Q: What does HSE06 on r²SCAN geometries give for an O atom (bonded to 2 In, 1 Ga and 1 Zn; to 1 In, 1 Ga and 1 Zn without the defect; 3.98 Å from the defect) at interstitial H (charge -1; as a hydroxyl; nearest metals In at 2.6 Å, Zn at 2.6 Å, Ga at 2.7 Å, In at 2.7 Å and In at 2.7 Å) in InGaZnO₄ with an amorphous structure (remark: such values missed their lab check; a learned potential made the glass; metals trap two of the electrons, and in HSE06 such forms are almost never as stable as charge +1; the sign means little, as η is near 1)?
A: The ¹⁷O quadrupole coupling C_Q (eQV_zz/h) is -2.75 MHz.